Simulation summary

## InTe (space group P-6m2), sheet, 3 layers
PBE+D3(BJ) results
ionization potential (IP): 4.82 eV